Simulation summary

(101̄0)-oriented CuMn surface in R3̄m, 3.5 Å film by PBEsol (remark: doubtful) -> D(E) averaged from about 0.2 eV below to about 0.2 eV above EF 1.770 states/eV per atom
ordered Ta₀.₂₅Nb₀.₇₅N in C2 by PBE -> speed of sound (shear waves, polycrystal) 4.923 km s⁻¹, Debye temperature ΘD from the average sound velocity 728.9 K
MgSiO₃ (magnesium metasilicate) in C2/m, (1 0 0) face, 5.2 Å film by PBEsol -> ionisation energy 6.38 eV
Rh₂WTi in P4/mmm, Mo_W center, 12.5% Mo by PBEsol -> D(E) averaged from about 0.4 eV below to about 0.4 eV above EF 0.863 states/eV per atom